A neutral Zr antisite on the Bi site in BiZr2O2 (I4/mmm) (vs. pure elements, 25 atoms/cell) was studied in rSCAN (remark: doubtful: it includes the strain energy of another functional's geometry), where its E_form equals 2.73 eV.
As incorporated on the S sublattice (site 1 of 3) in ordered GeS0.5Se0.5 (P3m1) (site fraction 1/12) was studied in DFT (PBEsol), where its lattice constant a equals 3.826 Å, its unit-cell parameter c equals 19.45 Å, its average distance from the dopant site to its 6 nearest neighbors equals 2.683 Å and its per-atom volume change ΔV/V0 equals -0.319 %.
Within DFT (r2SCAN), neutral interstitial N in Pd5RuNb2 (Pbam) (vs. pure elements, 32 atoms/cell) is found to have an E_form of 0.70 eV.
Within DFT (PBEsol), the (001) surface of Mg3WO6 (P21/c) (11.3 Å film) is found to have a surface energy of 1.24 J m-2.
the CoSr3C3N3(0001) surface (P6_3/m) (10.7 Å slab) was studied in N12-SX, where its VBM depth below vacuum equals 2.16 eV.
A neutral Pb-on-In antisite in a sheet of In2PbF4 (28-atom cell) was studied in hybrid DFT (HSE06) (remark: doubtful), where its work function φ equals 2.62 eV.
A freestanding sheet of PtSnHfS6 (P312) (2 layers thick) was studied in hybrid DFT (HSE06), where its electron affinity (EA) equals 4.76 eV.
B incorporated on the C sublattice (site 4 of 4) in Ta4Hf3C7 (R-3m) (with 4.76% boron) was studied in hybrid DFT (HSE06), where its density of states within about 0.4 eV of the Fermi energy equals 0.196 states/eV per atom.
Within DFT (r2SCAN), Sr substituting for La in MgLaRhGe2 (I-4m2) (1 in 5) is found to have a density of states within about 0.4 eV of the Fermi energy of 0.509 states/eV per atom.
Within DFT (r2SCAN), H incorporated on the O sublattice (site 1 of 3) in Bi2SO6 (C2/c) (with 4.17% hydrogen) is found to have a lattice constant a of 14.49 Å, a unit cell dimension b of 4.232 Å, a unit-cell parameter c of 8.180 Å, a mean shortest interatomic distance from the doping site of 1.354 Å and a per-atom volume change ΔV/V0 of 2.228 %.
ordered CsPbI0.5Br2.5 (Cm) was studied in DFT (PBEsol), where its isotropic aggregate VS equals 1.124 km s⁻¹ and its Debye temperature (elastic) equals 111.0 K.
Within DFT (PBEsol), the Pt5Ru3(110) surface (P4/mmm) (5.8 Å slab) is found to have a work function φ of 5.38 eV.
the Ag2Pd6B(111) surface (Fm-3m) (9.3 Å slab) was studied in DFT (PBEsol), where its surface energy equals 1.42 J m-2.
Within hybrid DFT (HSE06), AlWN2 (P3m1) is found to have a density of states within about 0.4 eV of the Fermi energy of 0.172 states/eV per atom.
Within hybrid DFT (HSE06), the AlPt2CaGe(100) surface (P4/nmm) (8.2 Å slab) is found to have a work function φ of 3.90 eV.
Within hybrid DFT (HSE06), the RhCr8(101) surface (I4/mmm) (5.4 Å slab) is found to have a work function φ of 4.01 eV.
Within mBEEF, BiLa2SbO8 (I-4) is found to have a calculated band gap of 2.21 eV.
ordered CsYS1.5Te0.5 (P3m1) was studied in hybrid DFT (HSE06), where its calculated band gap equals 1.71 eV.
Within SevenNet-l3i5+D3(BJ) (machine-learned potential), a neutral H vacancy defect in IrCaNaH6 (F-43m) (vs. pure elements, 72 atoms/cell) is found to have an E_form of 0.77 eV.
Within DFT (r2SCAN), the Ga2AsBi(110) surface (I-42d) (10.6 Å slab) is found to have a surface energy of 0.53 J m-2.
YLaAsSb (R3m) was studied in HSE12s, where its density of states within about 0.2 eV of the Fermi energy equals 0.090 states/eV per atom.
Within OFR2, Pb substituting for Sn in Pd7Sn (Fm-3m) (1 in 4) is found to have a density of states within about 0.4 eV of the Fermi energy of 1.113 states/eV per atom.
Within DFT (r2SCAN), Tl incorporated on the Al sublattice (12-fold site) in Al11Sr3 (C2/m) (site fraction 1/22) is found to have a lattice constant a of 14.01 Å, a unit cell dimension b of 10.44 Å, a unit-cell parameter c of 4.503 Å, an average distance from the dopant site to its 12 nearest neighbors of 3.252 Å and a per-atom volume change ΔV/V0 of 2.227 %.
Within hybrid DFT (HSE06), Pd4ZrHf2As4 (I-42m) is found to have a ρ of 8.870 g cm⁻³, an average nearest-neighbor distance ⟨dNN⟩ of 2.596 Å, a lattice constant a of 6.082 Å, a unit-cell parameter c of 11.88 Å and an avg. distance from Pd to its 7 NNs of 2.616 Å.
Sn incorporated on the Si sublattice in AlCo2Si2 (P-3m1) (site fraction 1/18) was studied in DFT (PBEsol), where its density of states within about 0.4 eV of the Fermi energy equals 0.342 states/eV per atom.
Within r2SCAN+rVV10, Fe incorporated on the Ni sublattice (12-fold site) in Ni5TiSi (P4/mmm) (site fraction 1/20) is found to have a density of states within about 0.4 eV of the Fermi energy of 0.431 states/eV per atom.
Within hybrid DFT (HSE06), NiTiP (Pnma) is found to have a calculated band gap of 0.00 eV.
Within rev-vdW-DF2, a freestanding sheet of SnMgSi2O6 (R3) (1 ML) is found to have a cleavage energy of 0.19 J m-2.
S incorporated on the P sublattice in In3PSb2 (P-3m1) (site fraction 1/4) was studied in r2SCAN+SOC, where its density of states within about 0.4 eV of the Fermi energy equals 0.448 states/eV per atom.
P incorporated on the O sublattice (site 3 of 4) in LiHZnCO4 (Pmn2_1) (site fraction 1/16) was studied in DFT (LDA), where its net spin magnetic moment per cell equals 1 μ_B and its maximum atom-resolved spin moment equals 0.684 μ_B.
A (101)-oriented film of CaBaAsF (slab thickness of about 8 Å, indexed in the ordered cell, Ca atoms nearest the surface replaced with Pb) was studied in EV93, where its calculated band gap equals 1.03 eV.
The (100) surface of CsK2Au2 (Cmc21) (7.7 Å film) was studied in r2SCAN+SOC (remark: doubtful: it includes the strain energy of another functional's geometry), where its surface energy equals 0.18 J m-2.